First-principles data

When Ti4FeZn in P4/mmm is calculated with hybrid DFT (HSE06), the calculated band gap is 0.00 eV.
We ran HSE12 on GeSiO4 in P2221 and found that its calculated band gap is 7.18 eV.
We ran M06 on Ga2Al3P5 in I-4m2 (on the lattice of Ga2Al3As5) and found that its calculated band gap is 2.61 eV.
When TiCo7 in Fm-3m is calculated with BLYP (remark: doubtful), the calculated band gap is 0.00 eV.
When Ta2NbC2N in Cm is calculated with DFT (PBEsol), the calculated band gap is 0.00 eV.
We ran hybrid DFT (HSE06) on CsBrF6 in R-3m and found that its calculated band gap is 5.28 eV.
When La6Pb3O2 in I4/mmm is calculated with r2SCAN+rVV10, the calculated band gap is 0.00 eV.
When NaSrTeI in R3m (in the NaCaTeI lattice) is calculated with WC, the calculated band gap is 2.25 eV.
When Li4CuNBr2 in Immm is calculated with hybrid DFT (HSE06), the calculated band gap is 2.49 eV.
We ran AM05 on Ca2LaInO in P4/mmm and found that its calculated band gap is 0.00 eV.
We ran SOGGA11-X on CdI2-type HfS2 and found that its calculated band gap is 3.49 eV. Measurements on HfS2 (P-3m1) find a band gap of 1.96 eV (n-type).
We ran DFT (r2SCAN) on HfPt3Zr4N2 in Fmmm and found that its calculated band gap is 0.00 eV.